Calculated properties

formula & space group & system & method & result & measured \\
\hline
hexagonal Ga2S3 & P61 & -1% biaxial strain in the (0001) plane & DFT (r2SCAN) & ε(0) 9.3 & unstrained Ga2S3 (γ, F-43m): static permittivity = 7.5 (298 K, infrared reflectivity) \\
KClF$_{2}$ & #12 & - & AFQMC & cohesive energy E$_{c}$ 2.725 eV/atom & - \\